In4Al3P6As (space group R3m, rhombohedral), substitutional mercury on the indium site (site 1 of 4), on 1 of 12 sublattice sites; LDA (remark: doubtful: it includes the strain energy of another functional's geometry); substitution energy: 1.1 eV
HfNi4Al3 (space group P4/mmm, tetragonal), substitutional lead on the aluminum site (site 3 of 3), on 1 of 12 sublattice sites; LDA (remark: doubtful: it includes the strain energy of another functional's geometry); substitution energy: 2.5 eV
Bi2Se3O10 (space group C2/c, monoclinic), substitutional silicon on the selenium site (3-fold site), on 1 of 6 sublattice sites; r²SCAN+rVV10 (remark: doubtful: it includes the strain energy of another functional's geometry); substitution energy: -4.9 eV
CdZn3O4 (space group Pmn2_1, orthorhombic), substitutional magnesium on the cadmium site, on 1 of 4 sublattice sites; HSE06; substitution energy: -3.3 eV
Ag3NO3Se (space group R3c, rhombohedral), substitutional bromine on the oxygen site, on 1 of 12 sublattice sites; LDA (remark: doubtful: it includes the strain energy of another functional's geometry); substitution energy: 1.1 eV
HfZr3Sb2As2 (space group P3m1), Zn substituting for As (next to 6 Zr), 1 in 8; HSE06; substitution energy: 3.0 eV
BaV2P2 (space group I4/mmm), C substituting for P, 1 in 10; PET-OMAD-S (machine-learned potential); substitution energy: 1.8 eV
Sn3Te2S2 (space group P-1, triclinic), substitutional bismuth on the tellurium site, on 1 of 10 sublattice sites; HSE06 (remark: doubtful: it includes the strain energy of another functional's geometry); substitution energy: 0.7 eV
Sr2HfPtO6 (space group C2/m, monoclinic), substitutional bismuth on the hafnium site, on 1 of 4 sublattice sites; MACE-MPA-0+D3(BJ) (machine-learned potential); substitution energy: 8.2 eV
Sr3BSbO3 (space group P6_3/mmc, hexagonal), substitutional germanium on the antimony site, on 1 of 6 sublattice sites; PBEsol; substitution energy: 2.3 eV
GdAg2 (space group I4/mmm, tetragonal), substitutional yttrium on the gadolinium site, on 1 of 9 sublattice sites; PBEsol; substitution energy: -0.2 eV
Sc2In3AlN6 (space group P2/m, monoclinic), substitutional phosphorus on the nitrogen site (next to 2 Al, 3 In and 1 Sc), on 1 of 12 sublattice sites; r²SCAN+rVV10 (remark: doubtful: it includes the strain energy of another functional's geometry); substitution energy: 2.5 eV